DFT results

Task: estimate the PET-OMAD-S (machine-learned potential) result for tetragonal ordered Hf0.5Zr0.5Se2 (P-4m2, no. 115).
Answer: volume per atom 23.2 Å^3/atom

Task: estimate the GFN1-xTB (tight binding) result for monoclinic Al4NPAs2 (Cm, no. 8).
Answer: volume per atom 19.0 Å^3/atom

Task: estimate the MACE-MPA-0 (machine-learned potential) result for monoclinic yttrium hafnium zirconium oxide (Y2HfZrO7) (Cm, no. 8).
Answer: volume per atom 16.8 Å^3/atom

Task: estimate the DFT-PBEsol result for HfMn6Sn6 (P6/mmm) (spins ferromagnetic).
Answer: volume per atom 16.6 Å^3/atom